r2SCAN ΔSCF on r2SCAN+rVV10 geometries run on α-cristobalite SiO2(101) slab with single (Q3) silanols at a coverage of 4.9 nm⁻², Cl atom (bonded to Sn; 1.4 Å above the adsorbate-free surface's top heavy atom; one of 3 alike) of intact adsorbed SnCl4, 0.61 nm⁻² coverage (remark: its lab check passed, but had no case like this) finished: Cl 2p3/2 XPS binding energy referred to the vacuum level of the surface before adsorption and calibrated to a single measured peak = 205.22 eV
LAK on r2SCAN geometries run on a-In–Ga–Zn–O with cation ratio In:Ga:Zn = 10:1:1, In atom (neighbours O at 2.15, 2.17, 2.17, 2.19, 2.20 and 2.26 Å; nearest metal Ga at 3.02 Å; 5.28 Å from the defect) at an O vacancy (charge +1; the missing O was bonded to 3 In; nearest metals In at 1.7 Å, In at 2.1 Å, In at 2.7 Å, In at 3.0 Å and In at 3.5 Å) (remark: a learned potential made the glass; the structure isn't a minimum in HSE06; this form is never the stable one in HSE06) finished: s contribution to the local spin moment in the PAW sphere = 0.001 electrons, p-orbital spin population in the atom's PAW sphere = 0.002 electrons, d-projected spin population within the atomic PAW sphere = 0.001 electrons
B2GP-PLYP-D3(BJ)//ωB97X-D3(BJ) run on gaseous Nb(NH2)5, name: pentaamidoniobium (remark: not checked against measurements; spin-contaminated) finished: VIE = 8.56 eV
r2SCAN+rVV10 run on bare Ge(100) in the p(2×2) buckled-dimer reconstruction, surface Ge atom (bonded to 3 Ge, and to Br of the adsorbate; 0.5 Å below the adsorbate-free surface's top heavy atom) beside reacted HBr (split into Br (on Ge) and H (on Ge)), 0.78 nm⁻² coverage (remark: other products may be lower) finished: minimum Ge–Ge bond length = 2.46 angstrom, longest Ge-Ge bond distance = 2.51 angstrom, r(Ge_surf–Br_ads) = 2.35 angstrom
HSE06 on r2SCAN geometries run on InGaZnO4 quenched into the amorphous state at 270 K ps⁻¹, O atom (bonded to 2 In and 1 Zn; 3.75 Å from the defect) at interstitial H (charge -1; as a hydroxyl; nearest metals In at 2.6 Å, In at 2.7 Å, Ga at 2.8 Å, In at 2.8 Å and In at 3.0 Å) (remark: such values missed their lab check; a learned potential made the glass; metals trap two of the electrons, and in HSE06 such forms are almost never as stable as charge +1; includes a lasting rearrangement of the glass) finished: ¹⁷O quadrupole coupling C_Q (eQV_zz/h) = 4.79 MHz
r2SCAN run on ruthenium aluminide [Pm-3m], freestanding 0.75-nm-thick (100)-oriented thin film, 5-atomic-layer slab, Al termination on both surfaces, ordered Cl overlayer adsorbed on the upper one at a coverage of 5.6 atoms/nm², 300 K, current ∥ [010] (remark: not checked against measurements) finished: conductance per unit width in the ballistic limit (Fermi energy shifted by -0.2 eV) = 8.18 G₀/nm, conductance per unit width in the ballistic limit (Fermi energy shifted by -0.1 eV) = 7.25 G₀/nm, conductance per unit width in the ballistic limit (Fermi energy shifted by +0.1 eV) = 4.72 G₀/nm, conductance per unit width in the ballistic limit (Fermi energy shifted by +0.2 eV) = 5.15 G₀/nm
HISS + transition-state theory with a kT/h prefactor run on a Si dangling bond (backed by two Si and one O) near the interface of HfO2/nitrided SiO2 on Si(001), 0.4 Å into the Si from interface 4, the lower (001) face of Si against SiO2, total charge 0, reaction: Si• + H2 → Si-H + H (remark: one path at one site in one model; the released atom ends up bonded, not free; more than one step, with one saddle converged; the same calculation in HSE06 missed its lab check) finished: lg(k_f/s⁻¹), ZPE-corrected, at 125 °C = 2.0, lg(k_f/s⁻¹), ZPE-corrected, at 400 °C = 6.7
RPBE on r2SCAN geometries run on tantalum carbide [Fm-3m], Cu diffusion by exchange with a vacancy, occupying the C lattice site, associated with a missing C atom (remark: not checked against measurements; activation energies built on it missed their lab check) finished: E_m (3D) = 2.65 eV, highest saddle-point energy for solute jumps, relative to the most stable solute–vacancy pair = 2.59 eV
B2GP-PLYP-D3(BJ)//ωB97X-D3(BJ) run on gaseous MnF, name: manganese monofluoride (remark: not checked against measurements) finished: VIE = 8.10 eV, adiabatic IE = 8.00 eV, vertical EA = 1.12 eV, adiabatic electron affinity (AEA) = 1.17 eV, vertical detachment energy of the anion = 1.20 eV
r2SCAN+rVV10 run on CF2 adsorbed on bare rutile TiO2(110), coverage 0.87 per nm², intact (remark: not checked against measurements; depends on the slab's thickness) finished: E_ad (negative values indicate attraction to the surface) = -1.66 eV
r2SCAN+rVV10//rev-vdW-DF2 run on dissociation of adsorbed BHF into adsorbed BF and H on Mo(111) (remark: the same calculation in rev-vdW-DF2 missed its lab check) finished: reaction barrier measured from the adsorbed reactant = 0.19 eV
r2SCAN run on CsCl-type InPd (remark: not checked against measurements) finished: open Fermi surface sheets as a percentage of total Fermi surface area = 86 %, contribution of closed hole sheets to the total Fermi surface area = 14 %
optB88-vdW//rev-vdW-DF2 run on reaction RuO(PhEt)* → RuO* + PhEt* on Ru(10-11), PhEt: ethylbenzene (remark: the same calculation in rev-vdW-DF2 missed its lab check) finished: reaction barrier measured from the adsorbed reactant = 0.14 eV
RPBE run on hydrogen at the coincidence-lattice interface of rhodium (111) with the oxygen-terminated (0001) face of α-quartz SiO2, one impurity atom per 0.81 nm², near-coincidence match of 13:4 surface cells, in-plane rotation 13.9°, misfit accommodated by straining SiO2 -1.5% and -1.5% (remark: not checked against measurements; an idealized interface, with no sites tried inside the SiO2) finished: segregation energy from interstitial solution in bulk rhodium to the energetically most favourable site (negative if bound) = -1.14 eV
r2SCAN+rVV10 run on organosilicate glass (SiCOH) with CH3/Si = 2/3 (Si27C18O45H54 model), one Xe atom, at the minimum-energy site of one simulation cell, centre 2.93 Å from the closest atom of the guest-free glass, closest contact Xe···H = 3.07 Å (remark: not checked against measurements; the glass is a bond-switching model) finished: ΔE_sol (free gas → dissolved state, negative if exothermic) = -0.26 eV, zero-point energy (ZPE) contribution to the energy of solution = 0.01 eV
r2SCAN+rVV10 run on Pb-doped m-ZrO2 (P21/c), 3.12 cat% Pb, with 1.56% compensating O vacancies, relaxed lattice parameters and positions (zero stress), one Zr31PbO63 SQS, no configurational averaging (remark: not checked against measurements) finished: calculated band gap (counting any defect levels) = 3.3 eV